Calculated properties

| crystal | case | theory | remark | peak cross-section of the O K-edge absorption (1st of 4 peaks) [Mb] | peak cross-section of the O K-edge absorption (2nd of 4 peaks) [Mb] | peak cross-section of the O K-edge absorption (3rd of 4 peaks) [Mb] | peak cross-section of the O K-edge absorption (4th of 4 peaks) [Mb] |
|---|---|---|---|---|---|---|---|
| amorphous InGaZnO4 (cooled at 3 K/ps) | O atom (neighbours Ga at 1.82 Å (which has 4 O), Zn at 1.89 Å (3 O), In at 2.23 Å (6 O); 2.67 Å from the defect) at an O vacancy (charge 0; the missing O was bonded to 1 Ga and 2 Zn; nearest metals Zn at 1.5 Å, Ga at 1.7 Å, Zn at 1.9 Å, Zn at 3.2 Å and Zn at 3.5 Å), 1 eV broadening, energy scale calibrated to ZnO's measured peak | LAK with a full core hole on r²SCAN geometries | not checked against measurements; a learned potential made the glass | 1.12 | 0.57 | 0.56 | 0.44 |